1. rhombohedral RbTlSn2Cl6 (R3, no. 146): DFT-r2SCAN (remark: doubtful: it relaxed to a cell whose proportions differ from the given one's by over 8%) min. optical phonon freq. at Γ (imag. as negative) 35.30 1/cm, average ε_∞ 3.452, direction-averaged n(0) 1.858